compound & symmetry & case & method & remark & principal ²⁹Si hyperfine value (smallest in size) [MHz] & principal ²⁹Si hyperfine value (middle in size) [MHz] & principal ²⁹Si hyperfine value (largest in size) [MHz] \\
\hline
diamond cubic Si & - & Te$_\text{Si}$–V$_\text{Si}$, charge +1, spin 1/2, about Cs symmetry, nucleus: Si with 4 Si at 2.34 to 2.38 Å, 5.94 Å from the atom with the most spin, mean of 2 alike & HSE & the isotropic part lacks core polarization & -11.8 & -12.0 & -21.1 \\
4H-SiC & No. 186 & V$_\text{Si}$–H$_\text{i}$, 4H polytype, charge -1, spin 1, on the hexagonal site of Si, about C3v symmetry, nucleus: Si with 4 C at 1.88 to 1.89 Å, 4.65 Å from the atom with the most spin, mean of 3 alike & HSE & the isotropic part lacks core polarization & -1.02 & -1.08 & -1.94 \\
β-Si3N4 & P63/m & interstitial Ta, charge 0, spin 1/2, about S6 symmetry, nucleus: Si with 4 N at 1.74 to 1.76 Å, 2.76 Å from the atom with the most spin, mean of 6 alike & HSE & the isotropic part lacks core polarization & 2.63 & 3.62 & 4.64 \\